Within harmonic transition-state theory on optB88-vdW//rev-vdW-DF2, the reaction Ru(Me-amd)2(CO)2* → Ru(CH3NC(CH3)NCH2)(Me-amd)(CO)2* + H* on Ru(10-15) precovered with 5.9 Si per nm² (1.69 nm² cell, Me-amd: N,N'-dimethylacetamidinate) (remark: the same calculation in rev-vdW-DF2 missed its lab check on clean surfaces' barriers; an adsorbed state may be short-lived; may be too fast, as any rise to the separated fragments isn't counted) is found to have a log10(k_f/s⁻¹) at 200 °C of 5.3, a log10(k_f/s⁻¹) at 300 °C of 6.8 and a log10(k_f/s⁻¹) at 400 °C of 7.9.
Mg on Si's site next to Sn on Si's site in alpha-quartz SiO2 (P3221) (in its lowest form at each charge) was studied in r2SCAN (remark: the supercell may bias an open shell's anisotropy; not checked against measurements), where its minimum principal component of the elastic dipole tensor, charge state -1, Fermi level at the valence band maximum (positive for expansion) equals -3.6 eV, its elastic dipole tensor, middle principal component, q = -1, E_F at VBM, positive if the defect expands the lattice equals 3.4 eV and its highest elastic dipole principal value for the defect with charge -1, Fermi level at the top of the valence band (expansion positive) equals 12.6 eV.
Within r2SCAN on r2SCAN+rVV10 geometries, a C atom (bonded to 3 H and Ga, and to W of the surface; one of 2 alike) of intact adsorbed GaMe3 on bare W(110) (coverage 0.88 per nm²) (remark: at best metastable, as a reacted form is lower) is found to have a ground-state Bader charge of C of -0.50 e, a Bader charge on C in the core-hole state, including the charge of the hole of -1.27 e, a ΔN_Bader of the adsorbate (core-hole state minus ground state, overestimates charge transfer) of 0.55 and a range of initial-state C 1s core-level shifts among like atoms (max − min) of 0.17 eV.
Cr on Zr's site in monoclinic ZrO2 (P21/c) (charge +1, spin 1/2, about C1 symmetry, nucleus: Cr with 6 O at 1.62 to 2.28 Å, part of the defect and with the most spin) was studied in DD-PBE0 on HSE06 geometries, where its Voronoi atomic spin population ρ equals 1.150 electrons.
Within binary-encounter-Bethe (BEB) theory on G0W0 levels//ωB97X-D3(BJ), gaseous MgCpCl (name: chloro(cyclopentadienyl)magnesium) (remark: not checked against measurements) is found to have a Maxwellian-averaged ionization rate coefficient at an electron temperature of 2 eV of 5.9e-16 m³/s, a Maxwellian-averaged ionization rate coefficient at an electron temperature of 3 eV of 4.5e-15 m³/s, a Maxwellian-averaged ionization rate coefficient at an electron temperature of 5 eV of 2.7e-14 m³/s and a Maxwellian-averaged ionization rate coefficient at an electron temperature of 10 eV of 1.3e-13 m³/s.
A surface Hf atom (bonded to 6 O, and to Si of the adsorbate; 1.1 Å below the adsorbate-free surface's top heavy atom) beside the adsorbed product of the step SiCl3* → SiCl2* + Cl* (earlier: Si2Cl6 dissociates at its bond to SiCl3; SiCl3 = trichlorosilyl) on clean (-111)-oriented monoclinic HfO2 surface (surface coverage 0.76 nm⁻²) was studied in r2SCAN on r2SCAN+rVV10 geometries (remark: the product may have lower forms), where its ground-state Bader charge of Hf equals 2.56 e and its Bader charge on Hf in the core-hole state, including the charge of the hole equals 2.61 e.
Within HISS, a W_Al center in AlN (μ_tot(q = +2) = 1 μB, μ_tot(q = +1) = 2 μB) (remark: such barriers missed their lab check, and real ones can be far lower) is found to have a Marcus barrier for hole capture in charge state +1 of 0.86 eV.
Ag on Pd's site in amorphous Pd80Si20 (mean over sites) was studied in r2SCAN (remark: this method missed its lab check; a learned potential made the glass; some hops differ from the host atom's; only 2 sites gave a value; sites were chosen for an easy hop of the host's atom), where its vacancy-assisted diffusion activation energy measured from the Pd self-diffusion value (difference of migration barriers, less the binding to the vacancy) equals -0.20 eV.
Within r2SCAN+rVV10//rev-vdW-DF2, the reaction Al(N(CH3)2)3* → Al(N(CH3)2)2* + N(CH3)2* on Al-terminated RuAl(100) precovered with 2.5 (Cp) per nm² (1.61 nm² cell) (remark: the same calculation in rev-vdW-DF2 missed its lab check on clean surfaces' barriers) is found to have an activation barrier relative to the adsorbed reactant of 1.03 eV.
Within r2SCAN+rVV10, P21/c Hf0.25Zr0.75O2 with 12.5% of the cations replaced by Sc, charge-balanced by O vacancies at 3.12% site concentration (stress-free, Zr21Hf7Sc4O62 SQS supercell, one configuration) is found to have a mean Bader net atomic charge on scandium of 2.11 e, a mean Bader net atomic charge on zirconium of 2.68 e, a mean Bader net atomic charge on hafnium of 2.71 e and a mean Bader net atomic charge on oxygen of -1.35 e.
the gas-phase ion-pair formation e⁻ + BMe2(NC4H8) → BMe2⁻ + NC4H8⁺ (rearranged) + e⁻ (ligand: pyrrolidino) was studied in CCSD(T)//ωB97X-D3(BJ) (remark: not checked against measurements), where its 0 K thermochemical threshold energy equals 10.42 eV.
Within r2SCAN, one B atom captured by the V monovacancy in V2AlC (P6_3/mmc, hexagonal) (B at a site neighboring 3 C) (remark: rough, from a coarse k-mesh) is found to have a defect relaxation volume of -1.0 Å³.
the reaction Ir(CH2CHCH2)(CO)3* → Ir(CH2CHCH2)(CO)2* + CO* on Ir(111) precovered with 5.6 NH per nm² (1.61 nm² cell) was studied in rev-vdW-DF2 (remark: this method missed its lab check on clean surfaces' barriers; the layer has a lower arrangement that the search missed; the layer rearranges into a higher form than its reference, and a lower one may exist; the search may have missed a lower arrangement of the layer; the clean surface's value is doubtful; it binds differently on the clean surface), where its ΔE_a,app (covered − clean), with gas-phase reference states equals 1.02 eV.
Fe migration by the interstitial mechanism in Ti2AlN (P63/mmc) was studied in RPBE on r2SCAN geometries, where its magnetic moment of Fe at the transition state equals 1.64 Bohr magnetons.
Within HSE06 ΔSCF on r2SCAN+rVV10 geometries, an N atom (in C6H19N3OTa; bonded to 2 C and Ta) of the adsorbed product of the step O-Ta(NMe2)4* + H2O → O-Ta(NMe2)3(OH)* + HNMe2 (earlier: Ta(NMe2)5 binds at O-H and loses NMe2 as HNMe2) on hydroxyl-covered hexagonal La2O3(0001) bearing 10.0 OH groups per square nanometer (surface coverage 0.83 nm⁻²) (remark: not checked against measurements; one of several forms of this termination; the surface is metastable, as it has a lower form; the product may have lower forms; a little less sure, as it converged slowly) is found to have a core-level N 1s binding-energy shift relative to N bonded to 2 C and Ta in gaseous Ta(NMe2)5, a mean over 5 such atoms of -2.03 eV.
Within PBEsol on r2SCAN geometries, vacancy-assisted zinc migration in ZrB2 (P6/mmm, hexagonal) (on the Zr sublattice, in a pair with one Zr vacancy) (remark: not checked against measurements; may not be converged with the cell's size) is found to have a solute–vacancy binding energy (positive = attractive) of -0.15 eV.
Within harmonic transition-state theory on optB88-vdW//rev-vdW-DF2, the decomposition of adsorbed SiI2 to adsorbed SiI and adsorbed I on the silicon-terminated (10-11) face of hexagonal MoSi2 (remark: the same calculation in rev-vdW-DF2 missed its lab check on barriers) is found to have a base-10 logarithm of the reactive sticking coefficient at 300 °C of 0.0.
An Ir_Ga center in β-Ga2O3 (C2/m, monoclinic) (charge +2, spin 1, on the Ga site with 6 O at a mean 2.00 Å, about Cs symmetry, nucleus: Ir with 6 O at 1.91 to 2.01 Å, part of the defect and with the most spin) was studied in HSE06 (remark: transition-metal guests' couplings missed their lab check; much of the isotropic part may be the PAW potential's error; the PAW potential made test molecules' isotropic parts too large; the orbital term is left out, and may be large; the isotropic part lacks core polarization; in a test radical the isotropic part was over 25% off the all-electron value), where its isotropic ¹⁹³Ir hyperfine coupling a equals -76.6 MHz.
A Zn atom (bonded to 5 O; 3.76 Å from the defect) at an O vacancy holding one H (charge +1; as H on metal; the missing O was bonded to 1 In and 2 Ga; nearest metals Ga at 1.8 Å, Ga at 1.9 Å, In at 2.4 Å, Ga at 3.2 Å and Ga at 3.5 Å) in amorphous In-Ga-Zn-O (In:Ga:Zn = 1:4:1) was studied in r2SCAN (remark: such values missed their lab check; a learned potential made the glass), where its QCC C_Q for Zn-67 equals 16.2 MHz and its asymmetry parameter η of the electric field gradient tensor equals 0.75.
A Ga atom (neighbours O at 1.83, 1.83, 1.89 and 1.90 Å; nearest metal Ga at 3.15 Å; 4.43 Å from the defect) at an O vacancy holding one H (charge 0; as H on metal; the missing O was bonded to 2 Ga and 1 Zn; nearest metals Ga at 1.8 Å, Ga at 1.8 Å, Zn at 1.9 Å, Zn at 3.3 Å and Zn at 3.4 Å) in amorphous GaZnO_x (Ga/Zn = 1/5) was studied in LAK on r2SCAN geometries (remark: not checked against measurements; a learned potential made the glass; it may ionize in a larger cell; the isotropic part lacks core polarization; this form is never the stable one in HSE06), where its Fermi contact term of the ⁶⁹Ga nucleus equals 42.0 MHz, its ⁶⁹Ga principal hyperfine coupling (smallest in magnitude) equals 40.4 MHz, its gallium-69 principal hyperfine parameter A of intermediate magnitude equals 40.9 MHz and its principal value of A(⁶⁹Ga) with the largest magnitude equals 44.6 MHz.
Within HSE06 on r2SCAN geometries, a Ga atom (bonded to 4 O; 3.83 Å from the defect) at an O vacancy holding one H (charge -1; as H on metal; the missing O was bonded to 1 In and 2 Ga; nearest metals Ga at 1.5 Å, In at 1.6 Å, Ga at 2.3 Å, Ga at 3.3 Å and In at 3.4 Å) in amorphous InGaO_x (In/Ga = 1/2) (remark: such values missed their lab check; a learned potential made the glass; metals trap two of the electrons, and in HSE06 such forms are almost never as stable as charge +1) is found to have a ⁷¹Ga NMR quadrupolar coupling parameter C_Q of 10.8 MHz.
A surface O atom (bonded to 2 H and Ga; donating 2 H bonds to O; 0.1 Å below the adsorbate-free surface's top heavy atom) beside the adsorbed product of the step O-H* + Si2Cl6 → O-Si(SiCl3)Cl2* + HCl (SiCl3 = trichlorosilyl) on GaN(0001) surface with 3/4 of the topmost Ga atoms terminated by OH and the remaining 1/4 by H2O (surface coverage 0.95 nm⁻²) was studied in PBEsol ΔSCF on r2SCAN+rVV10 geometries (remark: its lab check passed, but had no case like this; the slab has an unscreened polarization field; the surface is metastable, as it has a lower form; the slab's own field lowers the top's lines by roughly 0.2 eV against the substrate's; the product may have lower forms), where its binding energy E_b of the oxygen 1s level with respect to the vacuum level of the surface without adsorbates (calibrated to one measured line) equals 537.90 eV.
Within PBEsol, Ru substituted for Si at the (211) twin boundary of C11b-type WSi2 (one segregated atom for every 0.85 nm² of boundary) (remark: not checked against measurements) is found to have a Rice-Wang change in work of separation per solute atom, solute left in its as-cleaved position (negative if embrittling) of 1.46 eV.
Within HSE06, the La_Zr–W_Hf pair in HfZrO4 (Pc, monoclinic) (alloy with ordered site occupancies, energetically preferred defect structure taken separately for each charge) (remark: the supercell may bias an open shell's anisotropy; not checked against measurements) is found to have a strain derivative of the formation energy in charge state 0 under tensile biaxial strain in the (001) plane of -170 meV/% and a dE_f/dε (uniaxial stress ∥ [100], tensile ε > 0, q = 0) of -42 meV/%.
A Mn_Ti center in rutile (TiO2) (charge -2, spin 5/2, about D2h symmetry, nucleus: Ti with 6 O at 1.87 to 1.99 Å, 3.56 Å from the atom with the most spin, mean of 4 alike) was studied in HSE06 (remark: not checked against measurements), where its ⁴⁷Ti quadrupolar coupling constant equals -27.2 MHz and its η_Q equals 0.38.
Within LAK on r2SCAN geometries, an O atom (bonded to 1 Ga and 3 Zn; 3.26 Å from the defect) at an O vacancy holding two H (charge 0; as two H on metals; the missing O was bonded to 2 In, 1 Ga and 1 Zn; nearest metals In at 2.0 Å, In at 2.2 Å, Ga at 2.3 Å, Zn at 2.8 Å and Ga at 3.3 Å) in amorphous In-Ga-Zn-O (In:Ga:Zn = 3:1:2) (remark: such values missed their lab check; a learned potential made the glass; includes a lasting rearrangement of the glass) is found to have a ¹⁷O quadrupolar coupling constant C_Q of 1.48 MHz.
Within r2SCAN-D4/SMD//B3LYP-D4, Si–N bond cleavage in Si(CH2SiH3)(OH)2-NHSiH3 (a cluster model of SiCN) by H2F3⁻ in aqueous solution (3 extra explicit H2O, [etchant] = 1 M, associative pathway) (remark: this method missed its lab check) is found to have a ΔG of the reactant complex vs. separated reactants (25 °C) of 16.4 kJ/mol, a ΔG‡(TS1) vs. separated reactants (Si–F formation, 25 °C) of 46.0 kJ/mol, a ΔG of the adduct intermediate with respect to the separate reactants at 25 °C of -4.5 kJ/mol and a free energy of the product complex with respect to the isolated reactants at 25 °C of -49.4 kJ/mol.
The reaction Si-O + HBr → Si-Br + H-O of one molecule with one Si-O bond in amorphous SiOₓ with x = 1.75 (modelled as Si40O70) (at one 1.63 Å bond picked as typical, with the attacked Si bonded to 4 O, and the leaving O to 2 Si at an angle of 137° to the bond, at the transition state) was studied in r2SCAN+rVV10 (remark: the glass is a bond-switching model), where its QTAIM charge of the attacked Si center equals 3.17 e, its QTAIM charge of the leaving O atom equals -1.55 e, its Bader charge on the Br atom of the molecule equals -0.65 e and its Bader charge of the transferred hydrogen equals 0.66 e.
hydrogen interstitial defect in amorphous In-Sn-Zn oxide of metal composition In:Sn:Zn = 1:1:1 (model 3 (150 atoms/cell)) was studied in HSE06 + transition-state theory with r2SCAN prefactors (remark: a learned potential made the glass; the activation energy is too high, to judge by measurements on In-Ga-Zn oxides), where its Arrhenius E_a of defect diffusivity D, charge +1, 100–400 °C equals 1.00 eV and its log₁₀(D₀ / cm² s⁻¹) for charge state +1, 100–400 °C equals -3.1.
A Sc_Mg center in MgZnSe2 (P-4m2, tetragonal) (ordered phase of the alloy) was studied in r2SCAN+rVV10 with HSE06 band edges + a polaron self-interaction correction (remark: this method missed its lab check on levels), where its ZPL for capture of a valence-band hole (initial charge state 0) equals 2.47 eV, its structural relaxation energy after a defect of charge 0 captures a hole equals 0.30 eV, its average phonon energy ⟨ħω⟩ for hole trapping at a defect of charge 0 equals 27 meV, its lower bound on the electron–phonon coupling strength (Huang–Rhys S) for hole capture at defect charge 0 equals 11.2, its classical hole capture barrier (q = 0) equals 3.91 eV and its spectral width of the emission at room temperature (h⁺ capture, initial q = 0) equals 0.31 eV.
the reaction Si2H6* + Cl* → SiH3SiH2* + HCl* on Ru/Si-terminated CsCl-type RuSi(110) precovered with 7.2 Cl per nm² (A = 0.97 nm²) was studied in RPBE//rev-vdW-DF2 (remark: not checked against measurements; the surface itself rearranges; the layer rearranges into a higher form than its reference, and a lower one may exist; an adsorbed state may be short-lived; an adsorbate has partly split), where its reaction energy with each species adsorbed separately equals 0.46 eV.
Within DD-r2SCAN, the In_Si–O_i pair in Si (μ_tot(q = 0) = 1 μB, μ_tot(q = -1) = 0 μB) (remark: the pair isn't bound at some charges; one vibration describes it poorly; from an extrapolated curve; such barriers missed their lab check, and real ones can be far lower) is found to have an activation barrier for capture of an electron at charge 0, Marcus model of 0.21 eV, a classical hole-capture energy barrier from the crossing of the configuration-coordinate curves, initial charge -1 of 0.05 eV and a Marcus barrier for hole capture in charge state -1 of 0.00 eV.